At the PBEsol ΔSCF on r2SCAN+rVV10 geometries level, a surface W atom (bonded to 10 W, and to O and C of the adsorbate; level with the adsorbate-free surface's top heavy atom; one of 3 alike) beside the adsorbed product of the step Mo(CO)6 → Mo(CO)5* + CO* on clean W(110) (0.88 nm⁻² coverage) (remark: its lab check passed, but had no case like this; the product may have lower forms) shows a core-level W 4f7/2 binding energy (from the Fermi level, calibrated to one measured line) of 31.44 eV and a core-level W 4f7/2 binding-energy shift (relative to the substrate's own line) of 0.05 eV.